Relaxed structures from a DFT study of a Ga vacancy near the interface of pseudomorphic Al0.25Ga0.75N on GaN(0001)

They can include metastable forms and reference structures, such as a clean host or a free molecule. Learned potentials proposed many of the starting structures, and made any amorphous part.

A periodic cell (Al40Ga279N320, charge -1, net moment 2 μB), relaxed in HSE06:
639
Lattice="12.7344 11.0283 0 -12.7344 11.0283 0 0 0 25.7721" pbc="T T T"
N 9.541 12.875 0.645
N -0.009 1.835 0.697
N -4.783 4.596 0.71
N -1.599 4.593 0.695
N 1.592 4.592 0.698
N 4.776 4.594 0.713
N -0.003 7.347 0.67
N -6.371 7.353 0.669
N -3.186 7.353 0.713
N 3.181 7.353 0.713
N 6.366 7.353 0.668
N -11.146 10.101 0.693
N -7.967 10.109 0.714
N -4.777 10.107 0.713
N -1.596 10.105 0.714
N 1.591 10.106 0.714
N 4.773 10.108 0.713
N 7.963 10.11 0.712
N 11.142 10.098 0.688
N -9.549 12.871 0.652
N -6.37 12.868 0.712
N -3.186 12.864 0.669
N -0.003 12.867 0.713
N 3.18 12.865 0.668
N 6.364 12.868 0.711
N -4.779 15.621 0.713
N -1.592 15.62 0.712
N 1.587 15.621 0.713
N 4.773 15.622 0.712
N -3.186 18.382 0.711
N -0.002 18.376 0.665
N 3.18 18.382 0.712
Ga -3.187 3.661 1.337
Ga -0.008 3.657 1.306
Ga 3.18 3.669 1.334
Ga -4.784 6.433 1.339
Ga -1.591 6.427 1.34
Ga 1.585 6.429 1.339
Ga 4.78 6.438 1.338
Ga -6.374 9.185 1.339
Ga -0.002 9.18 1.339
Ga 6.373 9.189 1.34
Ga -4.774 11.949 1.338
Ga -1.599 11.948 1.338
Ga 1.595 11.948 1.338
Ga -11.155 11.952 1.288
Ga -7.972 11.952 1.338
Ga 4.772 11.951 1.339
Ga 7.973 11.956 1.349
Ga -3.186 14.698 1.338
Ga 3.181 14.698 1.338
Ga -4.779 17.466 1.339
Ga -1.591 17.466 1.337
Ga 1.582 17.465 1.339
Ga 4.776 17.464 1.338
Ga -0.01 20.216 1.335
Ga -9.561 9.192 1.352
Ga -3.187 9.187 1.351
Ga 3.184 9.19 1.351
Ga 9.559 9.197 1.361
Ga 11.122 11.942 1.38
Ga -6.369 14.704 1.351
Ga -0.003 14.704 1.351
Ga 6.365 14.702 1.351
N 0.002 3.925 3.216
N -10.921 11.825 3.203
N 11.037 11.891 3.236
N -3.199 3.676 3.29
N 3.192 3.68 3.294
N -4.784 6.435 3.296
N -1.6 6.439 3.297
N 1.597 6.442 3.297
N 4.779 6.437 3.296
N -9.553 9.182 3.304
N -6.372 9.189 3.296
N -3.188 9.192 3.303
N -0.002 9.185 3.296
N 3.183 9.194 3.303
N 6.366 9.189 3.295
N 9.543 9.165 3.305
N -4.772 11.947 3.294
N -1.595 11.945 3.295
N 1.588 11.947 3.295
N -7.952 11.951 3.296
N 4.762 11.95 3.295
N 7.933 11.956 3.297
N -6.366 14.702 3.303
N -3.185 14.698 3.295
N -0.003 14.701 3.303
N 3.178 14.702 3.295
N 6.357 14.706 3.302
N -4.782 17.454 3.295
N -1.594 17.454 3.294
N 1.585 17.459 3.295
N 4.773 17.461 3.294
N -0.008 20.206 3.289
Ga -4.781 4.588 3.933
Ga 4.784 4.602 3.937
Ga -0.004 7.346 3.938
Ga -6.372 7.351 3.936
Ga -3.192 7.353 3.935
Ga 3.189 7.359 3.936
Ga 6.371 7.357 3.935
Ga -7.967 10.11 3.934
Ga -4.781 10.109 3.933
Ga -1.593 10.107 3.933
Ga 1.589 10.108 3.933
Ga 4.78 10.114 3.931
Ga 7.971 10.119 3.923
Ga 11.145 10.163 3.92
Ga 9.594 12.845 3.924
Ga -6.361 12.865 3.936
Ga -3.183 12.864 3.936
Ga -0.003 12.864 3.933
Ga 3.179 12.866 3.936
Ga 6.363 12.864 3.934
Ga -4.774 15.623 3.934
Ga -1.595 15.622 3.933
Ga 1.588 15.624 3.933
Ga 4.77 15.622 3.933
Ga -3.187 18.379 3.934
Ga -0.011 18.382 3.935
Ga 3.179 18.373 3.934
Ga -1.641 4.592 3.961
Ga 1.633 4.606 3.969
Ga -11.172 10.073 3.96
Ga -9.523 12.897 3.971
N -4.778 4.597 5.891
N -1.597 4.602 5.899
N 1.603 4.607 5.903
N 4.777 4.598 5.893
N -6.369 7.353 5.892
N -3.186 7.355 5.891
N -0.001 7.354 5.893
N 3.185 7.357 5.892
N 6.367 7.353 5.891
N -11.142 10.105 5.897
N -7.959 10.11 5.891
N -4.777 10.11 5.89
N -1.593 10.11 5.89
N 1.59 10.11 5.89
N 4.775 10.112 5.889
N 7.958 10.11 5.886
N 11.142 10.107 5.887
N -9.537 12.872 5.904
N -6.364 12.866 5.892
N -3.183 12.866 5.892
N -0.002 12.866 5.89
N 3.18 12.867 5.892
N 6.362 12.868 5.892
N 9.546 12.869 5.889
N -4.775 15.622 5.891
N -1.593 15.622 5.89
N 1.59 15.623 5.89
N 4.772 15.624 5.89
N -3.185 18.377 5.892
N -0.002 18.38 5.892
N 3.183 18.379 5.891
N 0.021 1.853 6.013
Ga 0.003 3.641 6.511
Ga -3.181 3.665 6.525
Ga 3.182 3.677 6.541
Ga -4.776 6.43 6.525
Ga -1.593 6.43 6.529
Ga 1.592 6.436 6.532
Ga 4.776 6.436 6.527
Ga -9.556 9.193 6.528
Ga -6.37 9.19 6.526
Ga -3.186 9.19 6.526
Ga -0.001 9.19 6.526
Ga 3.186 9.194 6.526
Ga 6.373 9.195 6.521
Ga 9.559 9.2 6.515
Ga -7.958 11.946 6.532
Ga -4.775 11.947 6.527
Ga -1.592 11.947 6.526
Ga 1.59 11.947 6.525
Ga 4.777 11.949 6.525
Ga -11.174 11.97 6.511
Ga 7.97 11.951 6.516
Ga 11.188 11.975 6.473
Ga -6.367 14.705 6.528
Ga -3.184 14.705 6.526
Ga -0.001 14.705 6.525
Ga 3.182 14.705 6.525
Ga 6.368 14.703 6.524
Ga -4.774 17.463 6.525
Ga -1.594 17.464 6.524
Ga 1.588 17.464 6.525
Ga 4.773 17.461 6.526
Ga -0.01 20.229 6.525
N -3.185 3.679 8.485
N 0.001 3.704 8.504
N 3.186 3.679 8.493
N -4.777 6.435 8.483
N -1.595 6.441 8.485
N 1.595 6.442 8.487
N 4.776 6.435 8.484
N -9.547 9.186 8.487
N -6.367 9.191 8.483
N -3.185 9.193 8.485
N -0.001 9.193 8.483
N 3.184 9.194 8.485
N 6.366 9.191 8.48
N 9.548 9.187 8.481
N -11.12 11.937 8.501
N -7.952 11.947 8.488
N -4.774 11.948 8.483
N -1.592 11.948 8.482
N 1.59 11.948 8.482
N 4.773 11.949 8.482
N 7.954 11.948 8.479
N 11.13 11.941 8.484
N -6.366 14.705 8.487
N -3.184 14.704 8.483
N -0.001 14.704 8.484
N 3.182 14.705 8.482
N 6.365 14.706 8.485
N -4.776 17.46 8.483
N -1.592 17.46 8.482
N 1.591 17.46 8.482
N 4.775 17.46 8.483
N 0 20.218 8.485
Ga 0 1.838 9.068
Ga -4.773 4.594 9.116
Ga -1.591 4.598 9.118
Ga 1.589 4.6 9.123
Ga 4.774 4.597 9.121
Ga -6.368 7.352 9.114
Ga -3.185 7.352 9.118
Ga -0.001 7.353 9.116
Ga 3.185 7.354 9.119
Ga 6.368 7.355 9.113
Ga -11.143 10.113 9.118
Ga -7.959 10.11 9.119
Ga -4.778 10.111 9.118
Ga -1.591 10.11 9.118
Ga 1.591 10.111 9.117
Ga 4.778 10.112 9.116
Ga 7.96 10.113 9.111
Ga 11.141 10.119 9.108
Ga -9.551 12.863 9.12
Ga -6.366 12.866 9.12
Ga -3.183 12.867 9.116
Ga 0 12.866 9.117
Ga 3.183 12.867 9.114
Ga 6.369 12.865 9.114
Ga 9.556 12.862 9.106
Ga -4.774 15.625 9.118
Ga -1.593 15.626 9.117
Ga 1.592 15.625 9.117
Ga 4.774 15.623 9.117
Ga -3.184 18.383 9.113
Ga -0.001 18.385 9.113
Ga 3.183 18.379 9.117
N 0.001 1.837 11.06
N -4.776 4.598 11.076
N -1.599 4.601 11.081
N 1.598 4.601 11.084
N 4.776 4.599 11.079
N -6.368 7.353 11.071
N -3.185 7.352 11.077
N -0.001 7.354 11.073
N 3.184 7.353 11.078
N 6.367 7.354 11.07
N -11.144 10.106 11.081
N -7.956 10.111 11.078
N -4.778 10.112 11.077
N -1.59 10.112 11.076
N 1.589 10.112 11.076
N 4.777 10.112 11.075
N 7.956 10.111 11.073
N 11.144 10.108 11.075
N -9.545 12.869 11.078
N -6.365 12.865 11.079
N -3.183 12.867 11.071
N -0.001 12.864 11.076
N 3.182 12.867 11.07
N 6.365 12.864 11.075
N 9.547 12.869 11.07
N -4.772 15.625 11.077
N -1.595 15.624 11.076
N 1.593 15.624 11.076
N 4.771 15.625 11.076
N -3.184 18.377 11.075
N -0.001 18.378 11.07
N 3.183 18.376 11.077
Ga -3.185 3.674 11.709
Ga -0.001 3.672 11.688
Ga 3.184 3.675 11.714
Ga -4.778 6.435 11.711
Ga -1.591 6.435 11.712
Ga 1.59 6.436 11.713
Ga 4.778 6.436 11.712
Ga -9.552 9.19 11.701
Ga -6.368 9.188 11.712
Ga -3.185 9.191 11.701
Ga -0.001 9.189 11.713
Ga 3.184 9.192 11.7
Ga 6.368 9.19 11.709
Ga 9.552 9.192 11.696
Ga -7.961 11.949 11.714
Ga -4.773 11.949 11.713
Ga -1.594 11.949 11.713
Ga 1.593 11.949 11.712
Ga 4.774 11.95 11.71
Ga 7.962 11.95 11.707
Ga -11.146 11.952 11.699
Ga 11.145 11.952 11.696
Ga -6.367 14.705 11.702
Ga -3.184 14.703 11.712
Ga -0.001 14.705 11.7
Ga 3.183 14.703 11.711
Ga 6.367 14.704 11.698
Ga -4.777 17.464 11.71
Ga -1.591 17.464 11.71
Ga 1.589 17.463 11.711
Ga 4.777 17.463 11.711
Ga -0.002 20.217 11.709
N -0.001 3.677 13.645
N 9.549 9.19 13.648
N -0.001 14.704 13.65
N 6.366 14.705 13.649
N -3.186 3.643 13.673
N 3.184 3.643 13.677
N -4.807 6.452 13.674
N -1.563 6.453 13.675
N 1.561 6.453 13.676
N 4.805 6.452 13.675
N -9.55 9.19 13.651
N -6.367 9.156 13.674
N -3.184 9.191 13.651
N -0.001 9.157 13.675
N 3.183 9.192 13.65
N 6.366 9.156 13.672
N -11.113 11.965 13.669
N -7.988 11.964 13.676
N -4.745 11.965 13.675
N -1.622 11.965 13.675
N 1.621 11.965 13.674
N 4.744 11.965 13.673
N 7.987 11.965 13.672
N 11.112 11.965 13.667
N -6.367 14.705 13.652
N -3.184 14.67 13.674
N 3.182 14.67 13.674
N -4.806 17.479 13.673
N -1.563 17.478 13.673
N 1.561 17.478 13.674
N 4.805 17.479 13.674
N -0.001 20.183 13.673
Ga -0.001 1.84 14.28
Ga -4.778 4.594 14.287
Ga -1.59 4.594 14.283
Ga 1.588 4.594 14.285
Ga 4.776 4.595 14.289
Al -6.368 7.352 14.274
Ga -3.185 7.354 14.288
Al -0.001 7.353 14.275
Ga 3.183 7.355 14.289
Al 6.367 7.353 14.274
Ga -11.142 10.11 14.283
Ga -7.961 10.108 14.289
Ga -4.775 10.109 14.289
Ga -1.594 10.109 14.29
Ga 1.593 10.109 14.289
Ga 4.774 10.109 14.288
Ga 7.96 10.109 14.285
Ga 11.14 10.111 14.282
Al -9.553 12.866 14.271
Ga -6.368 12.869 14.289
Al -3.184 12.867 14.276
Ga -0.001 12.869 14.289
Al 3.183 12.867 14.275
Ga 6.367 12.868 14.286
Al 9.551 12.866 14.268
Ga -4.777 15.623 14.289
Ga -1.591 15.623 14.288
Ga 1.589 15.623 14.288
Ga 4.776 15.622 14.288
Ga -3.184 18.383 14.286
Al -0.001 18.381 14.273
Ga 3.183 18.382 14.288
N -0.001 1.874 16.241
N -4.808 4.578 16.244
N -1.563 4.578 16.242
N 1.561 4.579 16.244
N 4.806 4.578 16.247
N -6.369 7.352 16.17
N -3.185 7.388 16.246
N -0.001 7.354 16.171
N 3.183 7.388 16.246
N 6.366 7.353 16.17
N -11.113 10.092 16.242
N -7.99 10.092 16.246
N -4.746 10.092 16.247
N -1.623 10.092 16.247
N 1.621 10.092 16.247
N 4.744 10.092 16.245
N 7.988 10.092 16.243
N 11.111 10.092 16.241
N -9.551 12.866 16.169
N -6.367 12.902 16.247
N -3.184 12.866 16.172
N -0.001 12.901 16.247
N 3.182 12.866 16.171
N 6.365 12.902 16.244
N 9.549 12.866 16.166
N -4.806 15.606 16.246
N -1.562 15.605 16.246
N 1.56 15.605 16.246
N 4.804 15.606 16.245
N -3.185 18.415 16.244
N -0.001 18.379 16.169
N 3.182 18.415 16.245
Ga -3.185 3.668 16.843
Al -0.001 3.676 16.84
Ga 3.182 3.668 16.845
Ga -4.784 6.437 16.847
Ga -1.586 6.437 16.846
Ga 1.584 6.437 16.847
Ga 4.782 6.438 16.848
Al -9.552 9.19 16.842
Ga -6.368 9.182 16.848
Al -3.185 9.19 16.845
Ga -0.001 9.182 16.849
Al 3.183 9.191 16.845
Ga 6.366 9.182 16.847
Al 9.55 9.191 16.84
Ga -11.137 11.952 16.843
Ga -7.968 11.952 16.847
Ga -4.769 11.951 16.849
Ga -1.6 11.952 16.85
Ga 1.598 11.952 16.849
Ga 4.767 11.952 16.848
Ga 7.965 11.952 16.844
Ga 11.135 11.952 16.842
Al -6.368 14.705 16.844
Ga -3.185 14.696 16.849
Al -0.001 14.704 16.845
Ga 3.182 14.696 16.848
Al 6.366 14.704 16.843
Ga -4.783 17.466 16.848
Ga -1.586 17.466 16.847
Ga 1.583 17.465 16.847
Ga 4.781 17.465 16.848
Ga -0.001 20.211 16.843
N -0.001 3.677 18.732
N -9.552 9.189 18.734
N -3.185 9.191 18.738
N 3.182 9.191 18.737
N 9.549 9.189 18.732
N -6.368 14.704 18.737
N -0.001 14.704 18.737
N 6.365 14.704 18.735
N -3.186 3.639 18.801
N 3.183 3.639 18.803
N -4.81 6.452 18.804
N -1.561 6.453 18.804
N 1.558 6.453 18.804
N 4.807 6.453 18.805
N -6.368 9.152 18.805
N -0.001 9.154 18.806
N 6.365 9.152 18.804
N -11.111 11.966 18.801
N -7.992 11.966 18.804
N -4.744 11.966 18.806
N -1.626 11.966 18.807
N 1.623 11.966 18.807
N 4.741 11.966 18.805
N 7.989 11.966 18.801
N 11.108 11.966 18.799
N -3.185 14.666 18.806
N 3.182 14.666 18.805
N -4.81 17.48 18.805
N -1.561 17.479 18.803
N 1.558 17.479 18.804
N 4.807 17.48 18.805
N -0.001 20.18 18.801
Ga -0.002 1.846 19.404
Ga -4.784 4.591 19.407
Ga -1.587 4.591 19.405
Ga 1.583 4.591 19.406
Ga 4.781 4.592 19.408
Al -6.369 7.352 19.409
Ga -3.185 7.36 19.409
Al -0.002 7.352 19.407
Ga 3.182 7.36 19.41
Al 6.366 7.353 19.409
Ga -11.138 10.105 19.405
Ga -7.967 10.105 19.408
Ga -4.77 10.105 19.411
Ga -1.6 10.105 19.411
Ga 1.597 10.105 19.411
Ga 4.768 10.105 19.41
Ga 7.964 10.105 19.406
Ga 11.134 10.105 19.404
Al -9.552 12.866 19.405
Ga -6.369 12.874 19.409
Al -3.185 12.866 19.41
Ga -0.001 12.874 19.411
Al 3.182 12.866 19.41
Ga 6.366 12.874 19.408
Al 9.549 12.866 19.403
Ga -4.783 15.62 19.41
Ga -1.586 15.619 19.41
Ga 1.584 15.619 19.41
Ga 4.781 15.619 19.41
Ga -3.185 18.388 19.408
Al -0.002 18.38 19.405
Ga 3.182 18.388 19.408
N -6.37 7.352 21.298
N -0.002 7.353 21.296
N 6.366 7.352 21.298
N -9.552 12.866 21.294
N -3.185 12.866 21.299
N 3.182 12.866 21.299
N 9.547 12.866 21.29
N -0.002 18.377 21.293
N -0.002 1.875 21.36
N -4.812 4.577 21.363
N -1.562 4.577 21.362
N 1.558 4.577 21.363
N 4.808 4.577 21.365
N -3.186 7.39 21.366
N 3.183 7.39 21.367
N -11.111 10.089 21.361
N -7.992 10.09 21.365
N -4.745 10.09 21.369
N -1.626 10.09 21.369
N 1.622 10.09 21.369
N 4.742 10.09 21.367
N 7.989 10.09 21.362
N 11.107 10.089 21.359
N -6.368 12.904 21.367
N -0.002 12.903 21.369
N 6.364 12.904 21.364
N -4.809 15.604 21.368
N -1.561 15.604 21.367
N 1.558 15.604 21.367
N 4.805 15.604 21.367
N -3.185 18.416 21.364
N 3.182 18.416 21.365
Ga -3.187 3.666 21.965
Al -0.003 3.675 21.967
Ga 3.183 3.668 21.966
Ga -4.785 6.436 21.972
Ga -1.586 6.438 21.969
Ga 1.583 6.438 21.97
Ga 4.782 6.438 21.972
Al -9.552 9.189 21.969
Ga -6.37 9.181 21.973
Al -3.186 9.189 21.974
Ga -0.002 9.181 21.974
Al 3.183 9.19 21.974
Ga 6.367 9.182 21.973
Al 9.548 9.19 21.969
Ga -11.138 11.951 21.966
Ga -7.968 11.95 21.969
Ga -4.77 11.951 21.973
Ga -1.601 11.951 21.974
Ga 1.598 11.951 21.974
Ga 4.767 11.951 21.973
Ga 7.964 11.951 21.969
Ga 11.131 11.95 21.964
Al -6.369 14.704 21.973
Ga -3.185 14.696 21.973
Al -0.002 14.704 21.974
Ga 3.182 14.695 21.973
Al 6.365 14.703 21.972
Ga -4.784 17.466 21.973
Ga -1.586 17.466 21.971
Ga 1.582 17.465 21.971
Ga 4.781 17.465 21.973
Ga -0.003 20.208 21.965
N -3.189 3.638 23.915
N 3.184 3.638 23.919
N -0.003 3.676 23.858
N -4.813 6.453 23.927
N -1.56 6.455 23.924
N 1.556 6.454 23.925
N 4.808 6.453 23.928
N -0.002 9.149 23.93
N -9.55 9.187 23.86
N -6.37 9.15 23.929
N -3.186 9.19 23.867
N 3.182 9.19 23.867
N 6.366 9.151 23.928
N 9.546 9.188 23.857
N -11.11 11.965 23.92
N -7.993 11.965 23.924
N -4.743 11.966 23.929
N -1.628 11.966 23.93
N 1.624 11.966 23.93
N 4.739 11.967 23.928
N 7.989 11.965 23.919
N 11.104 11.965 23.913
N -6.369 14.704 23.866
N -3.186 14.664 23.929
N -0.002 14.703 23.866
N 3.181 14.664 23.928
N 6.364 14.703 23.864
N -4.812 17.481 23.928
N -1.56 17.48 23.926
N 1.555 17.48 23.927
N 4.807 17.48 23.928
N -0.002 20.174 23.914
Ga -0.009 1.839 24.52
Ga -4.782 4.59 24.532
Ga -1.595 4.592 24.521
Ga 1.587 4.592 24.522
Ga 4.778 4.593 24.532
Al -0.003 7.35 24.542
Al -6.37 7.351 24.542
Ga -3.186 7.355 24.533
Ga 3.182 7.357 24.533
Al 6.367 7.353 24.543
Ga -11.143 10.1 24.519
Ga -7.968 10.106 24.533
Ga -4.774 10.105 24.533
Ga -1.598 10.105 24.534
Ga 1.595 10.105 24.534
Ga 4.771 10.107 24.534
Ga 7.965 10.108 24.536
Ga 11.135 10.105 24.527
Al -9.551 12.867 24.53
Ga -6.37 12.871 24.532
Al -3.186 12.866 24.542
Ga -0.002 12.871 24.533
Al 3.183 12.865 24.542
Ga 6.368 12.87 24.534
Al 9.547 12.866 24.536
Ga -4.782 15.622 24.533
Ga -1.59 15.621 24.533
Ga 1.585 15.621 24.533
Ga 4.778 15.619 24.533
Ga -3.185 18.389 24.534
Al -0.003 18.38 24.54
Ga 3.181 18.385 24.532
